Calculated properties

compound	case	method	remark	result
a-InGaZnO (In:Ga:Zn = 1:1:2)	Zn atom (bonded to 4 O at 1.91 to 2.06 Å) (the higher in coupling of 2 such), defect-free, quenched sample 7	r²SCAN	such values missed their lab check; a learned potential made the glass	quadrupole coupling C_Q of ⁶⁷Zn 31.1 MHz; field-gradient asymmetry η 0.34
amorphous In-Zn oxide (In:Zn = 1:3)	Zn atom (neighbours O at 1.93, 1.96 and 1.96 Å; H at 1.84 Å; nearest metal In at 3.09 Å; 1.84 Å from the defect) at an O vacancy holding one H (charge +1; as H on metal; the missing O was bonded to 1 In and 3 Zn; nearest metals In at 1.8 Å, Zn at 2.1 Å, Zn at 2.2 Å, Zn at 2.2 Å and In at 3.3 Å)	LAK on r2SCAN geometries	such values missed their lab check; a learned potential made the glass	quadrupole coupling C_Q of ⁶⁷Zn 25.5 MHz; field-gradient asymmetry η 0.35
a-InGaZnO (In:Ga:Zn = 1:1:4)	Zn atom (bonded to 4 O; 3.22 Å from the defect) at an O vacancy holding one H (charge -1; as H on metal; the missing O was bonded to 1 Ga and 2 Zn; nearest metals Ga at 1.6 Å, Zn at 1.7 Å, Zn at 2.3 Å, Zn at 3.1 Å and Zn at 3.2 Å)	HSE06 on r2SCAN geometries	such values missed their lab check; a learned potential made the glass; metals trap two of the electrons, and in HSE06 such forms are almost never as stable as charge +1; the sign means little, as η is near 1	quadrupole coupling C_Q of ⁶⁷Zn 15.6 MHz
a-InGaZnO (In:Ga:Zn = 3:1:2)	Zn atom (bonded to 4 O; 3.58 Å from the defect) at an O vacancy (charge 0; the missing O was bonded to 3 In and 1 Ga; nearest metals In at 1.9 Å, In at 2.1 Å, In at 2.3 Å, Ga at 2.9 Å and Zn at 3.3 Å)	LAK on r2SCAN geometries	such values missed their lab check; a learned potential made the glass	quadrupole coupling C_Q of ⁶⁷Zn 13.4 MHz
a-InGaZnO (In:Ga:Zn = 2:1:3)	Zn atom (bonded to 4 O at 1.96 to 2.02 Å), defect-free, quenched sample 3	r²SCAN	such values missed their lab check; a learned potential made the glass	quadrupole coupling C_Q of ⁶⁷Zn 21.4 MHz; field-gradient asymmetry η 0.19
amorphous gallium-zinc oxide (5:1 Ga:Zn)	Zn atom (bonded to 4 O; to 3 O without the defect; 3.96 Å from the defect) at an O vacancy holding two H (charge +2; as one H on metal and a hydroxyl; the missing O was bonded to 3 Ga; nearest metals Ga at 1.6 Å, Ga at 2.6 Å, Ga at 3.0 Å, Ga at 3.3 Å and Ga at 3.3 Å)	r²SCAN	such values missed their lab check; a learned potential made the glass	quadrupole coupling C_Q of ⁶⁷Zn -12.9 MHz; field-gradient asymmetry η 0.76
amorphous gallium-zinc oxide (2:1 Ga:Zn)	Zn atom (bonded to 4 O; 3.45 Å from the defect) at an O vacancy with one H 2.6 Å away (charge -1; as H on metal; the missing O was bonded to 3 Ga; the metals nearest to the vacant site are Ga at 1.4 Å, Ga at 1.6 Å, Ga at 2.2 Å, Ga at 3.4 Å and Zn at 3.4 Å)	LAK on r2SCAN geometries	such values missed their lab check; a learned potential made the glass; metals trap two of the electrons	quadrupole coupling C_Q of ⁶⁷Zn -19.2 MHz
amorphous gallium-zinc oxide (1:5 Ga:Zn)	Zn atom (bonded to 4 O; 3.81 Å from the defect) at an O vacancy holding two H (charge 0; as two H on metals; the missing O was bonded to 4 Zn; nearest metals Zn at 2.0 Å, Zn at 2.1 Å, Zn at 2.4 Å, Zn at 2.8 Å and Zn at 2.9 Å)	r²SCAN	such values missed their lab check; a learned potential made the glass; includes a lasting rearrangement of the glass	quadrupole coupling C_Q of ⁶⁷Zn 20.0 MHz; field-gradient asymmetry η 0.89
amorphous In-Ga-Zn oxide (In:Ga:Zn = 1:3:6)	Zn atom (bonded to 4 O at 1.92 to 2.02 Å), defect-free, quenched sample 7	r²SCAN	such values missed their lab check; a learned potential made the glass	quadrupole coupling C_Q of ⁶⁷Zn 9.2 MHz; field-gradient asymmetry η 0.70
amorphous Ga-Zn oxide (Ga:Zn = 1:2)	Zn atom (bonded to 3 O and 1 H; to 4 O without the defect; 1.92 Å from the defect) at an O vacancy holding two H (charge 0; as two H on metals; the missing O was bonded to 1 Ga and 3 Zn; nearest metals Zn at 2.0 Å, Ga at 2.2 Å, Zn at 2.3 Å, Zn at 2.3 Å and Ga at 3.3 Å)	LAK on r2SCAN geometries	such values missed their lab check; a learned potential made the glass	quadrupole coupling C_Q of ⁶⁷Zn 38.3 MHz
amorphous indium-zinc oxide (5:1 In:Zn)	Zn atom (neighbours O at 1.93, 2.01, 2.04, 2.16 and 2.26 Å; nearest metal Zn at 2.84 Å; 2.36 Å from the defect) at interstitial H (charge +1; as a hydroxyl; nearest metals Zn at 2.4 Å, In at 2.6 Å, Zn at 2.7 Å, In at 2.7 Å and In at 2.8 Å)	LAK on r2SCAN geometries	such values missed their lab check; a learned potential made the glass	quadrupole coupling C_Q of ⁶⁷Zn -17.3 MHz; field-gradient asymmetry η 0.39
amorphous In-Zn oxide (In:Zn = 1:1)	Zn atom (bonded to 4 O; 3.83 Å from the defect) at interstitial H (charge -1; as H on metal; nearest metals In at 1.8 Å, In at 1.9 Å, Zn at 2.9 Å, Zn at 3.0 Å and Zn at 3.2 Å)	HSE06 on r2SCAN geometries	such values missed their lab check; a learned potential made the glass; usually not the lowest form at this charge	quadrupole coupling C_Q of ⁶⁷Zn 27.0 MHz
amorphous Ga-Zn oxide (Ga:Zn = 1:1)	Zn atom (bonded to 5 O at 2.01 to 2.25 Å), defect-free, quenched sample 7	HSE06 on r2SCAN geometries	such values missed their lab check; a learned potential made the glass	quadrupole coupling C_Q of ⁶⁷Zn 14.9 MHz
amorphous indium-zinc oxide (1:5 In:Zn)	Zn atom (bonded to 3 O; to 4 O without the defect; 3.87 Å from the defect) at an O vacancy (charge +2; the missing O was bonded to 1 In and 3 Zn; nearest metals Zn at 2.0 Å, Zn at 2.2 Å, Zn at 2.5 Å, In at 2.6 Å and In at 3.3 Å)	LAK on r2SCAN geometries	such values missed their lab check; a learned potential made the glass	quadrupole coupling C_Q of ⁶⁷Zn 56.5 MHz
amorphous indium-zinc oxide (1:2 In:Zn)	Zn atom (bonded to 4 O; to 5 O without the defect; 3.71 Å from the defect) at an O vacancy holding one H (charge +1; as H on metal; the missing O was bonded to 2 In and 2 Zn; nearest metals Zn at 1.9 Å, In at 2.0 Å, Zn at 2.3 Å, In at 2.4 Å and Zn at 3.3 Å)	r²SCAN	such values missed their lab check; a learned potential made the glass	quadrupole coupling C_Q of ⁶⁷Zn 14.1 MHz; field-gradient asymmetry η 0.39
amorphous indium-zinc oxide (2:1 In:Zn)	Zn atom (bonded to 4 O; 3.81 Å from the defect) at interstitial H (charge -1; as H on metal; nearest metals In at 1.8 Å, In at 1.9 Å, In at 3.0 Å, In at 3.4 Å and Zn at 3.7 Å)	r²SCAN	such values missed their lab check; a learned potential made the glass; usually not the lowest form at this charge; includes a lasting rearrangement of the glass	quadrupole coupling C_Q of ⁶⁷Zn 13.8 MHz; field-gradient asymmetry η 0.73